First-principles data

[PET-OMAD-S (machine-learned potential)] PbSSnTe (No. 11): lowest q = 0 optical phonon frequency ν_opt (minus sign if imaginary) = 37.45 cm⁻¹
[DFT-r2SCAN] Hf₃NZr₆ (No. 36), C incorporated on the N sublattice, 1 in 4: N(E) within ~0.4 eV of E_F = 0.745 states/eV per atom
[DFT-HSE06] CdHg₄Se₂Te₃ (No. 119), (1 0 0) facet, 6.8 Å film: calculated energy gap = 1.14 eV
[DFT-PBEsol] ordered LaP₀.₈As₀.₂ (No. 71), (0 1 0) facet, 12.0 Å film: γ_surf = 0.68 J/m2
[DFT-r2SCAN] Cl₆Cs₂Ru (No. 225), (1 1 0) facet, 14.3 Å film: VBM depth below vacuum = 5.96 eV
[DFT-PBEsol] AgAlO₂ (No. 33), Rh incorporated on the Ag sublattice, 1 in 8: net magnetic moment of the simulation cell (spin only) = 1.926 Bohr magnetons, maximum spin magnetic moment on a single atom = 1.120 Bohr magnetons
[DFT-HSE06] BiK₃O₄ (No. 2), (1 0 0) facet, 12.1 Å film: calculated energy gap = 2.82 eV
[DFT-PBEsol] CuC₂NH₂Br (No. 2), 2D sheet, 2 layers: EA = 3.65 eV
[vdW-DF2] V2MoRu (P4/mmm), neutral V-on-Ru antisite, 32-atom cell, from the pure elements (remark: doubtful: it includes the strain energy of another functional's geometry): ΔE_f = 0.15 eV
[DFT-r2SCAN] Ti (No. 166): N(E) within ~0.2 eV of E_F = 1.086 states/eV per atom, mean Fermi speed = 2.964 10⁵ m/s
[DFT-HSE06] ordered Ga₀.₈Al₀.₂Sb (No. 119), (1 0 0) facet, 8.7 Å film: calculated energy gap = 1.13 eV [experiment: Ga0.8Al0.2Sb (alloy, F-43m): band gap = 0.94 eV (300 K, cast ingot, p-type 8.6e17 to 2.8e18 cm-3, optical)]
[DFT-HSE06] Ni10PbSiAs2 (I4/mmm): N(E) within ~0.4 eV of E_F = 0.391 states/eV per atom
[DFT-r2SCAN] N₂OZr₂ (No. 12), neutral vacant N site (5-fold site), 30-atom cell: mean radial shift ⟨Δr⟩ of the defect's first neighbours (negative if inward) = 0.078 angstrom, maximum displacement of a host atom from its unrelaxed position = 0.167 angstrom
[DFT-PBEsol] PdNi3 (R-3m): N(E) within ~0.2 eV of E_F = 1.620 states/eV per atom, mean Fermi speed = 2.542 10⁵ m/s, spin polarisation of the electronic states near the Fermi level = -76.09 %, maximum spin magnetic moment on a single atom = 0.711 Bohr magnetons
[DFT-HSE06] La6CoSn2 (P-62m): N(E) within ~0.4 eV of E_F = 0.945 states/eV per atom
[DFT-PBEsol] Ge₄MoNb (No. 12), (1 1 0) facet, 9.3 Å film: calculated energy gap = 0.00 eV